Crystal, Symmetry, System, Functional, Remark, Result
Ta5Si, Cmmm, -, r2SCAN, -, density of states within about 0.4 eV of the Fermi energy 0.732 states/eV per atom
TiPt8, I4/mmm, "Au_{Pt} (next to 11 Pt and 1 Ti), doped with 12.5% gold", AM05, -, density of states within about 0.4 eV of the Fermi energy 0.826 states/eV per atom
Y3ZnAl2, P4/mmm, "Ni_{Al}, sublattice concentration 1/8", HSE06, -, density of states within about 0.4 eV of the Fermi energy 0.462 states/eV per atom
RuCu3Al6, P3m1, "In_{Al} (site 1 of 6), sublattice concentration 1/18", LDA, -, density of states within about 0.4 eV of the Fermi energy 0.217 states/eV per atom
In6AlP3As4, Cm, "V_{In}^{0} (site 4 of 6), supercell size: 42 atoms", r2SCAN, "doubtful: the cells may differ in a second way, such as a distortion that only some of them made, so their differences needn't come from the stated change", density of states within about 0.4 eV of the Fermi energy 0.414 states/eV per atom
Sc6InGa, P4/mmm, -, PBEsol, -, density of states within about 0.4 eV of the Fermi energy 1.358 states/eV per atom
AuCu5Sn4Bi2, P3m1, "V_{Sn}^{0} (site 2 of 4), supercell size: 36 atoms", HSE06, -, density of states within about 0.4 eV of the Fermi energy 0.330 states/eV per atom
Co2ZrSi2, I4/mmm, -, vdW-DF2, -, density of states within about 0.4 eV of the Fermi energy 0.576 states/eV per atom
V2MoAu, P4/mmm, "neutral vanadium-on-Au antisite, supercell size: 32 atoms", r2SCAN+D3(BJ)-ATM, -, density of states within about 0.4 eV of the Fermi energy 1.014 states/eV per atom
Ca2Ir2Al3, C2/m, "V_{Ca}^{0}, supercell size: 28 atoms", LDA, -, density of states within about 0.4 eV of the Fermi energy 0.489 states/eV per atom
BaPd3Ge, Imma, "Au substituting for Pd (site 2 of 2), 1 in 18", r2SCAN+SOC, -, density of states within about 0.4 eV of the Fermi energy 0.403 states/eV per atom
Y4AlS3, Cmmm, "Y_{i}^{0}, supercell size: 32 atoms", r2SCAN, -, density of states within about 0.4 eV of the Fermi energy 0.394 states/eV per atom
Ta3Mo5, Im-3m, -, PBEsol, -, density of states within about 0.4 eV of the Fermi energy 0.555 states/eV per atom; Hill-averaged shear modulus G_H 101.0 GPa; VRH-averaged elastic modulus E 267.9 GPa; elastic modulus C11 443.2 GPa; elastic modulus C12 162.7 GPa; elastic modulus C44 80.91 GPa
MAX-phase Ti2GaN, -, "Sb_{Ga}, sublattice concentration 1/8", MS1, -, density of states within about 0.4 eV of the Fermi energy 0.429 states/eV per atom
Heusler Co2FeSi, -, "Cu_{Fe}, sublattice concentration 1/8", HSE06, -, density of states within about 0.4 eV of the Fermi energy 0.214 states/eV per atom; spin polarisation in the vicinity of the Fermi level 15.59 %; total spin magnetic moment of the cell 41.17 μ_B; largest local magnetic moment (spin contribution) 3.252 μ_B
IrGe2, Fm-3m, -, BLYP, -, density of states within about 0.4 eV of the Fermi energy 0.436 states/eV per atom
Zr2Si, I4/mcm, "Pb_{Si}, sublattice concentration 1/8", PBEsol, -, density of states within about 0.4 eV of the Fermi energy 0.614 states/eV per atom
TaTiMo2Al12, I4/mmm, "Ta_{Mo}^{0}, supercell size: 32 atoms", r2SCAN+rVV10, -, density of states within about 0.4 eV of the Fermi energy 0.256 states/eV per atom
HfNi7As2, I4/mmm, "V_{As}^{0}, supercell size: 50 atoms", HSE06, -, density of states within about 0.4 eV of the Fermi energy 0.292 states/eV per atom
Zr3RhCu2Al3, P31m, "V_{Al}^{0}, supercell size: 27 atoms", r2SCAN+D3(BJ)-ATM, -, density of states within about 0.4 eV of the Fermi energy 0.674 states/eV per atom
PdAg5Sn2, P3m1, "V_{Pd}^{0}, supercell size: 32 atoms", PBEsol, -, density of states within about 0.4 eV of the Fermi energy 0.342 states/eV per atom
TaNb2WS8, Imm2, "V_{Nb}^{0}, supercell size: 24 atoms", HSE06+D3(BJ), -, density of states within about 0.4 eV of the Fermi energy 0.335 states/eV per atom
Sn4S7Te, Pm, "V_{Sn}^{0} (site 4 of 4), supercell size: 24 atoms", rVV10, -, density of states within about 0.4 eV of the Fermi energy 0.159 states/eV per atom
ZrMo2SiC4, P3m1, "In substituting for Zr, 1 in 4", r2SCAN, -, density of states within about 0.4 eV of the Fermi energy 0.381 states/eV per atom
NpNi2, C2/m, "Zr_{Np}, sublattice concentration 1/12", PBEsol, -, density of states within about 0.4 eV of the Fermi energy 1.862 states/eV per atom; spin polarisation in the vicinity of the Fermi level 1.41 %; total spin magnetic moment of the cell 3.696 μ_B; largest local magnetic moment (spin contribution) 2.967 μ_B
NiAs-type AlP, P6_3/mmc, "Sn_{P}, sublattice concentration 1/18", mBEEF, -, density of states within about 0.4 eV of the Fermi energy 0.170 states/eV per atom
Ti4Rh3, R-3, -, r2SCAN+D3(BJ)-ATM, -, density of states within about 0.4 eV of the Fermi energy 1.005 states/eV per atom
MAX-phase Mo2GaC, -, "Pd_{Ga}, sublattice concentration 1/8", r2SCAN, -, density of states within about 0.4 eV of the Fermi energy 0.561 states/eV per atom
BaMg2Au3, P4/mmm, -, r2SCAN, -, density of states within about 0.4 eV of the Fermi energy 0.416 states/eV per atom
AuCu3Al2, C2/c, -, PBEsol, -, density of states within about 0.4 eV of the Fermi energy 0.212 states/eV per atom
VTa2NbC4, R-3m, -, HISS, -, density of states within about 0.4 eV of the Fermi energy 0.284 states/eV per atom
Ge3Bi2Te6, Cm, -, rVV10, -, density of states within about 0.4 eV of the Fermi energy 0.270 states/eV per atom